Task: estimate the MS1 result for Sr4AsP3F4 [Cm, #8] (remark: doubtful: it includes the strain energy of another functional's geometry).
Answer: energy of mixing from SrAsF and SrPF in the Cmcm structure 1.119 meV/atom